## ZrCl4 on hydroxylated rutile SnO2(110) (4.7 terminal OH, 4.7 bridging OH per nm²), 0.78 intact molecules per nm²
ωB97M-V//r²SCAN+rVV10 results
remark: not checked against measurements; depends on the slab's thickness
ΔE_ads (negative means binding): -2.10 eV

## SiH4 adsorbed on Mo(110) with an Cl precoverage of 5.3 nm⁻², A = 1.12 nm²
r²SCAN+rVV10//rev-vdW-DF2 results
remark: the same calculation in rev-vdW-DF2 missed its lab check on clean surfaces; the layer rearranges into a higher form than its reference, and a lower one may exist; it may split as it lands
binding energy to the surface (negative if bound): -1.99 eV